DFT results

r2SCAN meta-GGA run on β-MoB2 [R-3m] finished: lattice constant a = 3.016 Å, lattice constant c = 20.89 Å, density = 7.118 g/cm³, mean distance to the nearest neighbour = 1.935 Å, mean distance from Mo to its 10 nearest neighbours = 2.339 Å [expt.: a = 3.015, c = 20.971 Å, density = 7.12 g/cm³ (rhomb)]
r2SCAN meta-GGA run on hexagonal BaZrAs2 [P6_3/mmc] finished: lattice constant a = 4.088 Å, lattice constant c = 14.82 Å, density = 5.860 g/cm³, mean distance to the nearest neighbour = 2.901 Å, mean distance from Ba to its 6 nearest neighbours = 3.242 Å